DFT results

According to HSE, trigonal Rb3SrCr2Cl9 (space group P-3m1) has a calculated band gap of 1.80 eV.
At the r²SCAN level, orthorhombic AgIn3Ga (space group Cmce) shows a calculated band gap of 0.00 eV.
According to r²SCAN, monoclinic La3Cu7Si4 (space group C2/m) has a calculated band gap of 0.00 eV.
According to r²SCAN, orthorhombic HfZrNi (space group Ima2) has a calculated band gap of 0.00 eV.